## TiO2-terminated (001) surface of tetragonal SrTiO3, bare before adsorbing 5.0 HF per nm², 1.21 nm² supercell
r2SCAN+rVV10 results
remark: a rebuilt layer, which a real surface needn't reach
mean Bader charge (added F bonded to 2 Sr and 2 Ti): -0.82 e
mean F-Sr bond length (added F bonded to 2 Sr and 2 Ti): 2.540 Å
mean F-Ti bond length (added F bonded to 2 Sr and 2 Ti): 2.159 Å

## AlN(0001) with 2.0 × 10¹⁴ HCl/cm² adsorbed on an initial termination of 75% Al–OH and 25% Al–H2O, 1.00 nm² supercell
r2SCAN+rVV10 results
remark: a rebuilt layer, which a real surface needn't reach; the polar slab has an unscreened field; the starting surface has a lower form
mean Bader charge (added H bonded to 1 N): 0.41 e
mean H-N bond length (added H bonded to 1 N): 1.032 Å

## H-terminated Ge(111) (one H per top Ge atom) with 7.2 H per nm² replaced by F, 1.25 nm² supercell
r2SCAN+rVV10 results
mean Bader charge (added F bonded to 1 Ge): -0.69 e
mean F-Ge bond length (added F bonded to 1 Ge): 1.735 Å

## GaN(10-10), with one OH on each top Ga and one H on each top N, after adsorbing 4.1 HCl per nm², 0.99 nm² cell
r2SCAN+rVV10 results
remark: a rebuilt layer, which a real surface needn't reach
mean Bader charge (added Cl bonded to 1 Ga): -0.63 e
mean Cl-Ga bond length (added Cl bonded to 1 Ga): 2.187 Å

## H-adsorbed GaAs(110) (θ = 8.9 H/nm², initially adsorbate-free surface), 1.35 nm² supercell
r2SCAN+rVV10 results
mean Bader charge (added H bonded to 1 Ga): -0.35 e
mean H-Ga bond length (added H bonded to 1 Ga): 1.553 Å

## F-bearing a-HfO2 + 5.0 HF(ads)/nm² in a rearranged geometry, 1.20 nm² supercell
r2SCAN+rVV10 results
remark: a rebuilt layer, which a real surface needn't reach; one patch of a glass that a learned potential made
mean Bader charge (added F bonded to 1 Hf): -0.71 e
mean F-Hf bond length (added F bonded to 1 Hf): 1.916 Å

## initially bare rutile TiO2(110), after replacing 0.9 O per nm² by S, 1.15 nm² supercell
r2SCAN+rVV10 results
remark: sensitive to the slab's thickness
mean Bader charge (added S bonded to 2 Ti): -0.86 e
mean S-Ti bond length (added S bonded to 2 Ti): 2.296 Å

## α-quartz SiO2(10-10) with 7.6 vicinal silanols per nm², after adsorbing 6.1 HF per nm², 1.31 nm² cell
r2SCAN+rVV10 results
mean Bader charge (added F bonded to 1 Si): -0.87 e
mean F-Si bond length (added F bonded to 1 Si): 1.579 Å